CdPdO$_{3}$ in R$\bar{3}$ by hybrid DFT (HSE06) => calculated direct gap E$_{g}$^dir 2.65 eV
Mg2H2O in P-3m1 by r²SCAN+rVV10 => magnetization M 0.0 μB/atom
Na2BaO2 in C2/c by hybrid DFT (HSE06) => calculated band-gap energy 3.2 eV
VNi$_{4}$Be in P4/nmm by DFT (r2SCAN) => formation energy -0.3 eV atom⁻¹
CsCu$_{3}$S$_{2}$ in P$\bar{3}$m1 by hybrid DFT (HSE06) => calculated band-gap energy 2.6 eV
Na$_{3}$Cu$_{2}$V$_{3}$F$_{22}$ in P$\bar{1}$ by r²SCAN+U+rVV10 => volume per atom 12 Å³/atom
Sr2NiH4 in C2/c by DFT (r2SCAN) => magnetization M 0.0 μB/atom
OsSi$_{2}$P$_{4}$ in Cmc2$_{1}$ by hybrid DFT (HSE06) => calculated direct gap E$_{g}$^dir 1.77 eV
matlockite-type BaIF in P4/nmm by rev-vdW-DF2 => formation energy -3.0 eV atom⁻¹
RbTlSe$_{2}$ in I$\bar{4}$m2 by HSEsol => calculated band-gap energy 1.1 eV
AlZrF6 in Fm-3m by DFT-PBE => formation energy -3.4 eV atom⁻¹
Pr2Fe3Co6Si9 in I4/mmm by DFT (r2SCAN) (remark: 4f moments left out; the magnetic order is undecided) => magnetization M 0.1 μB/atom
Sr$_{4}$Mn$_{3}$O$_{10}$ in Cmce by a study of an altermagnet's splitting in HSE06 (with r²SCAN+U's k-mesh correction) (remark: from a coarse k-mesh) => average altermagnetic spin splitting (HSE06) 0.009 eV
CoZrBr6 in P21 by r²SCAN+U => formation energy -1.2 eV atom⁻¹
KFeCl$_{3}$ in Pnma by r²SCAN+U+rVV10 => magnetization M 0.0 μB/atom
MgH2 in Pa-3 by DFT (r2SCAN) => D$_{calc}$ 1.59 g/cm³, ΔE vs. competing phases 37 meV/atom, cohesive energy 2.36 eV atom⁻¹ [experiment: MgH2 (P42/mnm): density = 1.44 g/cm³, cohesive energy = 2.27 eV per atom]
Bi$_{2}$MnTe$_{3}$I$_{2}$ in R$\bar{3}$m by r²SCAN+rVV10 => maximum local magnetic moment 4.60 Bohr magnetons, J$_{s}$ 0.21 T, lowest energy among non-FM spin configurations, referenced to FM 0.0 meV per magnetic atom
Na$_{7}$SnAs in P3m1 by DFT-PBE => volume per atom 27 Å³/atom
chalcopyrite LiInSe2 in I-42d by r²SCAN+rVV10 => volume per atom 26 Å³/atom
TiCCl$_{4}$F$_{4}$ in P$\bar{1}$ by r²SCAN+rVV10 => calculated band-gap energy 3.4 eV
(SCl$_{3}$)(ICl$_{4}$) in Cm by r²SCAN+rVV10 => volume per atom 31 Å³/atom
Cs$_{2}$TiP$_{2}$ in Ibam by DFT-PBE => magnetization M 0.0 μB/atom
half-Heusler lanthanum platinum bismuthide in F$\bar{4}$3m by r²SCAN+rVV10 => volume per atom 27 Å³/atom
K$_{4}$Li$_{2}$Y$_{3}$H$_{11}$ in I4mm by DFT-PBE => volume per atom 17 Å³/atom